* P grain-boundary diffusion in the (11-24)[1-100] symmetric tilt GB of HCP Ru: RPBE (remark: the same calculation in r2SCAN missed its lab check) segregation energy relative to the most stable site in bulk Ru (negative = favourable) -2.12 eV
* Cu diffusion along the coincidence interface of Ru(0001) with Ti(0001), matched at 16:13 surface cells, rotated by 13.9°, Ti strained by 2.2% and 2.2%: RPBE (remark: the same calculation in r2SCAN missed its lab check; an idealized interface; metastable, as the host can rebuild around the defect) segregation energy relative to the most stable site in bulk Ru (negative = favourable) -0.55 eV